Task: estimate the HSE06@PBE result for a (1 0 0)-oriented surface of CdHgZnTe₃ (cadmium mercury zinc telluride) (Imm2) (4.5 Å thick film).
Answer: E_vac − E_CBM 3.3 eV

Q: What does r2SCAN meta-GGA give for an ordered PbS₀.₅Se₀.₅(112̄0) slab (R3̄m) (8.5 Å thick film)?
A: The E_vac − E_CBM is 3.3 eV.

Q: What does DFT (PBEsol) give for the (001) surface of Y2O3 (P-421c) (11.7 Å film)?
A: The E_vac − E_CBM is 1.6 eV.
In experiments on Y2O3 (Ia-3), the electron affinity is 1.84 eV.

Q: What does DFT (PBE) give for an ordered SnS₀.₅Se₀.₅(1 0 0) slab (Pmn2₁) (6.2 Å thick film)?
A: The E_vac − E_CBM is 4.3 eV.

Task: estimate the DFT (PBEsol) result for a HgMnSSe(112̄0) slab (P3m1) (6.2 Å thick film).
Answer: E_vac − E_CBM 4.7 eV

Q: What does r²SCAN+D3(BJ) give for a 2D slab of gamma-gallium(II) selenide (R3m) (1-layer)?
A: The E_vac − E_CBM is 3.5 eV.
When GaSe (phase not stated) is measured, the electron affinity is 3.35 eV.

Q: What does DFT (PBEsol) give for a GaIn₂NAs₂(1 0 0) slab (Imm2) (3.8 Å thick film)?
A: The E_vac − E_CBM is 3.9 eV.

Q: What does MS2 give for a 2D slab of 2H-WSSe (1-layer) (remark: doubtful)?
A: The E_vac − E_CBM is 3.3 eV.

Task: estimate the DFT (PBEsol) result for a B2 caesium bromide(1 1 0) slab (12.0 Å thick film).
Answer: E_vac − E_CBM 1.3 eV

Task: estimate the r2SCAN meta-GGA result for a titanium orthosilicate(1 0 0) slab (Cmmm) (9.4 Å thick film).
Answer: E_vac − E_CBM 6.7 eV

Q: What does DFT (PBE) give for an ordered Hf₀.₅Zr₀.₅O₂(0 1 0) slab (P2₁/m) (7.1 Å thick film)?
A: The E_vac − E_CBM is 2.2 eV.

Task: estimate the PBEsol+U result for a (112̄0)-oriented surface of Tl₂TiF₆ (thallium titanium fluoride) (P3̄m1) (5.9 Å thick film).
Answer: E_vac − E_CBM 3.1 eV